DFT results

Task: estimate the HSE06 ΔSCF on r2SCAN+rVV10 geometries result for an Al atom (in C3H8AlO2; bonded to 2 O, and to 2 O of the surface) of the adsorbed product of the step O-AlMe(OiPr)* + H2O → O-Al(OH)(OiPr)* + CH4 (earlier: AlMe2(OiPr) monomer binds at O-H and loses Me as CH4) on a-InGaZnO4 functionalized with OH at 6.9 groups/nm² (coverage 0.86 per nm²) (remark: its lab check passed, but had no case like this; one small patch, and a learned potential made the glass; the surface is metastable, as it has a lower form; its calibration, in a metal, may not carry over; the product may have lower forms).
Answer: Al 2p3/2 XPS binding energy referred to the vacuum level of the surface before adsorption and calibrated to a single measured peak 78.61 eV

Q: What does B3LYP-D4/C-PCM with no outer waters give for aqueous [Cd(NO3)(H2O)5]⁺ (distorted pentagonal bipyramidal, singlet, ligand bound by 2 O; ligand, in any protonation state: nitrate)?
A: The shortest Cd–O bond distance to the ligand is 2.491 Å, the longest bond length from Cd to the ligand's O is 2.518 Å, the shortest Cd–O(water) distance is 2.325 Å and the largest Cd–Ow bond distance is 2.375 Å.